Computed values

1. LiGaSiAs2Te (Cc, #9): DFT-HSE06 calculated band gap 2.00 eV
2. MgBeSn2P4 (I-4, #82): DFT-r2SCAN shear modulus 39 GPa, Young's modulus 99 GPa
3. ThRuP8 (P-31c, #163): DFT-r2SCAN formation energy -0.58 eV per atom
4. ZnSb2Se (R3m): DFT-HSE06 calculated band gap 0.63 eV
5. Fe3AlSn2 (P6/mmm, #191): DFT-r2SCAN shear modulus 65 GPa, Young's modulus 162 GPa
6. Th2P2Te (P-3m1, #164), temperature: 300, grain: 50: Boltzmann equation in PET-MAD, on a structure that the potential relaxed and DFT didn't share of the lattice thermal conductivity that is tunnelling between modes at 300 K by the Boltzmann equation in a learned potential 0.52 %, share of the heat-carrying phonons' scattering that is by four-phonon collisions at 300 K by the Boltzmann equation in a learned potential 16.1 %, free path beyond which half of the heat is carried at 300 K by the Boltzmann equation in a learned potential 33.0 nm, lattice thermal conductivity along a at 300 K by the Boltzmann equation in a learned potential 5.22 W/(m K), lattice thermal conductivity along b at 300 K by the Boltzmann equation in a learned potential 5.22 W/(m K), lattice thermal conductivity along c at 300 K by the Boltzmann equation in a learned potential 4.16 W/(m K)
7. TiZnSi (Cmcm, #63): a learned potential, on a structure that the potential relaxed and DFT didn't volume by a learned potential, on a structure that it relaxed and DFT didn't 14.98 Å³ per atom, formation energy by a learned potential, on a structure that it relaxed and DFT didn't -0.305 eV per atom, energy above rivals by a learned potential, on a structure that it relaxed and DFT didn't 167 meV per atom
8. Hg3WO4 (C2/c, #15): r2SCAN+U bulk modulus 35 GPa
9. ZrRhIn (P-62m): DFT-r2SCAN phonon-limited resistivity at 300 K along the best direction in r2SCAN 83.81 μΩ cm, ratio of the highest to the lowest resistivity by direction in r2SCAN 2.72, phonon-limited resistivity at 77 K by Ziman's formula in r2SCAN 30.16 μΩ cm, rise of the phonon-limited resistivity with temperature at 300 K in r2SCAN 0.346 % per K, Drude lifetime of the electrons at 300 K in r2SCAN 5.2 fs, plasma energy in r2SCAN 2.56 eV
10. Al2SnTe (I-42d, #122), (1 1 0) face: DFT-r2SCAN surface energy 0.57 J/m²
11. Sr3BiF4 (P4/mmm, #123): DFT-r2SCAN magnetic moment 0.00 μB per atom
12. TlPb2LaSnSe5 (R3m, #160), (0001) face: DFT-r2SCAN surface energy 0.22 J/m²
13. NaBeP (P4/nmm, #129): r2SCAN+rVV10 shear modulus 42 GPa, Young's modulus 100 GPa
14. Mg3MnO4 (Pm-3m, #221), temperature: 300: Boltzmann equation in PET-OMat, on a structure that the potential relaxed and DFT didn't share of the lattice thermal conductivity that is tunnelling between modes at 300 K by the Boltzmann equation in a learned potential 3.24 %, share of the heat-carrying phonons' scattering that is by four-phonon collisions at 300 K by the Boltzmann equation in a learned potential 10.2 %, free path beyond which half of the heat is carried at 300 K by the Boltzmann equation in a learned potential 53.4 nm, lattice thermal conductivity along a at 300 K by the Boltzmann equation in a learned potential 17.16 W/(m K), lattice thermal conductivity along b at 300 K by the Boltzmann equation in a learned potential 17.16 W/(m K), lattice thermal conductivity along c at 300 K by the Boltzmann equation in a learned potential 17.16 W/(m K)
15. Ca2Y6SbSe7 (Fm-3m, #225): DFT-PBEsol bulk modulus 75 GPa
16. Ag3Sn2Ge3P6 (I-43m, #217), (1 1 0) face: r2SCAN+rVV10 work function 4.99 eV
17. Ba4ScNb3O12 (Im-3m, #229), (3 1 0) face: DFT-r2SCAN surface energy 1.32 J/m²
18. Tl4WO5 (I4, #79): DFT-r2SCAN electronic permittivity by r2SCAN 7.30
19. Lu3Au3Bi2Sb2 (I2_13, #199): DFT-HSE06 calculated least direct gap 0.88 eV
20. Co3Ni7 (C2/m, #12), (1 1 -2) face: DFT-r2SCAN work function 4.95 eV
21. CuGaGeSiAs2P2 (P1, #1): r2SCAN with the gap of HSE06, with independent particles highest principal refractive index at 1550 nm 3.62
22. SrGe5(P2Se6)3 (Pc, #7): r2SCAN+rVV10 density 4.46 g/cm³, energy above competing phases 50 meV/atom, cohesive energy 3.39 eV/atom
23. sphalerite-type cadmium(II) selenide, wavelength: 630, thickness: 500, diameter: 5, bias: 0, gap: HSE06, bands: semilocal: HSE06, with r2SCAN's spin-orbit correction calculated band gap in the photodiode 1.36 eV
24. ZrHgTl6 (P4mm), (001) surface: DFT-r2SCAN surface energy 0.23 J/m²